Computed values

tetragonal Ni<sub>5</sub>Zn<sub>2</sub>Ge (No. 139) was studied in DFT (r2SCAN), where its interband ε2 (0.5 eV) equals 39, its interband ε2 (0.75 eV) equals 41, its interband ε2 (1 eV) equals 38, its interband ε2 (1.25 eV) equals 43, its interband ε2 (1.5 eV) equals 31 and its interband ε2 (2 eV) equals 15. hexagonal Y<sub>3</sub>IrIn<sub>3</sub>Si<sub>2</sub> (No. 189) was studied in DFT (r2SCAN), where its interband ε2 (3 eV) equals 20 and its interband ε2 (5 eV) equals 8.1. Within DFT (r2SCAN), VMnCo4Si2 (R-3m) is found to have an interband ε2 (3 eV) of 34 and an interband ε2 (5 eV) of 9.7. orthorhombic HfTaGa (No. 69) was studied in DFT (r2SCAN), where its interband ε2 (0.5 eV) equals 49, its interband ε2 (0.75 eV) equals 34, its interband ε2 (1 eV) equals 31, its interband ε2 (1.25 eV) equals 26, its interband ε2 (1.5 eV) equals 24 and its interband ε2 (2 eV) equals 18.